DFT results

crystal	symmetry	functional	magnetization M [μ_B/atom]
γ-CuBr	F-43m	DFT (r2SCAN)	0.00
Ca3La2Ge3O12	Ia-3d	DFT (r2SCAN)	0.00
TiCuKS3	Pnma	DFT (r2SCAN)	0.00
CaPtSi	I41md	DFT-PBEsol	0.00